DFT results

(benzene)(1,3-cyclohexadiene)ruthenium adsorbed on bare RuO2(110), molecularly adsorbed at 0.85 per nm² by r2SCAN+rVV10 (remark: partly dissociated, with a bond stretched by over 18%; the slab's magnetism is unchecked; the slab's magnetism is probably much exaggerated; at best metastable, as a reacted form is lower in r2SCAN+rVV10) → shortest bond from adsorbate C to surface Ru 2.54 Å, shortest bond from adsorbate H to surface Ru 2.05 Å, shortest bond from adsorbate Ru to surface O 1.92 Å, largest change in Ru-C bond length on adsorption 1.494 Å, largest change in C-C bond length on adsorption -0.045 Å, largest change in C-H bond length on adsorption 0.018 Å